Calculated properties

Al₃VZr₂ in R3̄m, No. 166; PBEsol+DMFT; largest lasting moment of a d shell in the paramagnet: 0.937 μB; largest instantaneous moment of a d shell: 2.144 μB; mass enhancement of the quasiparticles: 1.435
CdZnCa₈Ba₂ in I4/mmm, No. 139; r²SCAN; volume: 40.3 Å³/atom
GeSi₃ in Pmma, No. 51, ε_[100] = +1%, uniaxial; TASK; theoretical smallest direct gap: 0.937 eV
SrBa in Pm3̄m, No. 221; HSE06; volume: 62.0 Å³/atom